perovskite GdVO3
functional: r2SCAN+U
magnetization M: 1.0 Bohr magnetons per atom

FeB4O7 (P2_1/m, no. 11)
functional: r2SCAN+U
magnetization M: 0.0 Bohr magnetons per atom

Eu2Co(SO4)2(TeO3)2 (P-1, no. 2)
functional: r2SCAN meta-GGA
magnetization M: 0.6 Bohr magnetons per atom

2H-AgNiO2 (P63/mmc)
functional: r2SCAN meta-GGA
magnetization M: 0.2 Bohr magnetons per atom

BaFe4O7 (P6_3/m, no. 176)
functional: r2SCAN+U
magnetization M: 0.0 Bohr magnetons per atom

Sr2Cu2CoO2S2 (I4/mmm, no. 139)
functional: r2SCAN meta-GGA
magnetization M: 0.0 Bohr magnetons per atom

CrZr3Se8 (R-3m, no. 166)
functional: r2SCAN+rVV10
magnetization M: 0.0 Bohr magnetons per atom

Ni5O4(AsO4)2 (C2/m, no. 12)
functional: r2SCAN meta-GGA
magnetization M: 0.0 Bohr magnetons per atom

B2 MnNi
functional: r2SCAN meta-GGA
magnetization M: 2.4 Bohr magnetons per atom

Ta5MnRu4 (P4/mmm)
functional: r2SCAN meta-GGA
magnetization M: 0.0 Bohr magnetons per atom

BaCuF4 (Cmc2_1, no. 36)
functional: r2SCAN meta-GGA
magnetization M: 0.0 Bohr magnetons per atom

MnCrS4 (P2/m, no. 10)
functional: r2SCAN+rVV10
magnetization M: 0.9 Bohr magnetons per atom

α-manganese arsenide (P6_3/mmc, no. 194)
functional: r2SCAN meta-GGA
magnetization M: 1.8 Bohr magnetons per atom
experimental value: saturation moment per atom 1.7 μB (NiAs type, 0 K)

beta-Mn2V2O7 (C2/m)
functional: r2SCAN+U
magnetization M: 0.9 Bohr magnetons per atom

ZnCr3(SO4)6 (R3, no. 146)
functional: r2SCAN meta-GGA
magnetization M: 0.2 Bohr magnetons per atom

BaSr2Zn2Ga2 (R-3m, no. 166)
functional: r2SCAN+rVV10
magnetization M: 0.1 Bohr magnetons per atom

C22H28MnN4O6 (P-1, no. 2)
functional: r2SCAN+rVV10
magnetization M: 0.1 Bohr magnetons per atom

Cr3SeBr7 (P3m1)
functional: r2SCAN+U+rVV10
magnetization M: 0.8 Bohr magnetons per atom

yttrium chromate(V) (YCrO4) (I4_1/a, no. 88)
functional: r2SCAN+U
magnetization M: 0.0 Bohr magnetons per atom

Sr2CoRuSi2 (P-4m2)
functional: r2SCAN+rVV10
magnetization M: 0.1 Bohr magnetons per atom

GaV2O6 (Cm, no. 8)
functional: r2SCAN+U
magnetization M: 0.1 Bohr magnetons per atom

NiPt2O6 (P-31m, no. 162)
functional: r2SCAN meta-GGA
magnetization M: 0.4 Bohr magnetons per atom

CaTiF5 (C2/c)
functional: r2SCAN+U
magnetization M: 0.1 Bohr magnetons per atom

Ca6MoO8 (I4/mmm, no. 139)
functional: r2SCAN+U
magnetization M: 0.0 Bohr magnetons per atom